- monoclinic ordered In0.5Ga0.5S (Cm), two-dimensional crystal, 2 layers: HSE06+D3 computed direct band gap 3.095 eV
- Li2Mg2BiAs (P-4m2): GW (G0W0@r2SCAN) computed bandgap energy 1.36 eV
- orthorhombic V2Pd3(001) slab (Cmcm), 6.5 Å film: GGA-PBEsol (remark: doubtful) net magnetic moment μ 0.20 μ_B/atom
- tetragonal Ge3Si4 (I-4m2), neutral vacancy on the silicon sublattice (site 2 of 4), 28-atom cell: r²SCAN computed energy gap between occupied and unoccupied states 0.000 eV